Calculated properties

CrTiWN3 (space group P3m1)
functional: PBEsol+DMFT
maximum dynamically screened moment of a d shell in the paramagnetic state: 0.839 μ_B
instantaneous d-shell moment (maximum over sites): 2.089 μ_B

cubic intermetallic MnRuCoGa(110) slab (space group F-43m), t_film = 6.1 Å
functional: PBEsol+DMFT
maximum dynamically screened moment of a d shell in the paramagnetic state: 3.665 μ_B
instantaneous d-shell moment (maximum over sites): 3.811 μ_B